[HSE06 on r²SCAN geometries] a-InGaZnO4 (low density, 4.75 g/cc), O atom (bonded to 1 In and 2 Ga; 3.64 Å from the defect) at interstitial H (charge -1; as H on metal; nearest metals In at 1.9 Å, Zn at 1.9 Å, In at 2.3 Å, Ga at 3.1 Å and In at 3.3 Å) (remark: such values missed their lab check; a learned potential made the glass; usually not the lowest form at this charge; includes a lasting rearrangement of the glass): ¹⁷O quadrupolar coupling constant C_Q = 4.50 MHz